Computed values

ordered Mg0.75Cd0.25O (space group P4/mmm) by HSE06 hybrid DFT → computed band-gap energy 2.87 eV
Zn2Hg2STe3 (space group Pm) by Stillinger-Weber (force field) (remark: without LO-TO splitting) → highest Γ-point phonon frequency 393 cm⁻¹
Al4SrBaS4Se4 (space group C222) by r2SCAN meta-GGA → distance from barium to the furthest atom in its first coordination sphere 3.348 Å
NbSi (space group Fm-3m) by r2SCAN meta-GGA → DOS near E_F (about ±0.2 eV) 0.640 states/eV per atom, mean Fermi velocity ⟨v_F⟩ 5.802 10⁵ m/s, direction-averaged ω_p 5.893 eV, mean ρ_0 × λ over crystal directions 8.510 10⁻¹⁶ Ω m², total-energy difference E − E_Cmcm 374.0 meV/atom
PdIn3Zn4 (space group P4/mmm) by HSE06 hybrid DFT → volume 19.1 Å^3/atom
YHBr2 (space group P63/mmc), +1.2% (0001) biaxial strain by r²SCAN+D3(BJ) (remark: without LO-TO splitting) → highest Γ-point phonon frequency 1071 cm⁻¹
ZnK4Sb2 (space group R-3m), -2% (10-10) biaxial strain by r2SCAN meta-GGA → min. optical phonon freq. at Γ (imag. as negative) 22.03 cm⁻¹, mean electronic dielectric constant ε_∞ 4.700, directionally averaged long-wavelength refractive index 2.168
AlGa2P2As (space group I-4m2) by r2SCAN meta-GGA → computed minimum direct band gap 1.807 eV
Mg2K2AsSb (space group P4mm) by DFT (PBEsol) → formation energy from the elements -0.63 eV per atom
CdAgAsS4 (space group I-4) by BEEF-vdW → harmonic average of the effective mass of holes over crystal directions 1.486 m_e
ordered PbS0.2Te0.8 (space group R-3m) by DFT (PBEsol) → C13 36.87 GPa, C33 66.72 GPa, C44 45.97 GPa, VRH Poisson's ratio 0.256, longitudinal wave speed c_L in a polycrystal 3.190 km s⁻¹, polycrystalline transverse sound velocity 1.827 km s⁻¹
ordered TlI0.5Cl0.5 (space group Amm2) by rVV10 (remark: without LO-TO splitting) → highest Γ-point phonon frequency 108 cm⁻¹
NaScRuH6 (space group F-43m), on the lattice of NaYRuH6 by r2SCAN meta-GGA → min. optical phonon freq. at Γ (imag. as negative) 85.63 cm⁻¹, mean electronic dielectric constant ε_∞ 5.776, directionally averaged long-wavelength refractive index 2.403, optical birefringence (extraordinary minus ordinary) 0.000
W2GaAlY2O12 (space group P-3), in the Sc2AlGaW2O12 lattice by r2SCAN meta-GGA → computed minimum direct band gap 3.789 eV
NbTa2Sb (space group P42/mmc) by SOGGA11 → formation energy from the elements -0.23 eV per atom
Sn5S2Te3 (space group Cm) by PET-OMat-S (machine-learned potential) → G_Hill 15.21 GPa, VRH-averaged elastic modulus E 39.15 GPa, VRH Poisson's ratio 0.287, longitudinal wave speed c_L in a polycrystal 2.969 km s⁻¹, polycrystalline transverse sound velocity 1.623 km s⁻¹, Debye characteristic temperature from elastic data 173.6 K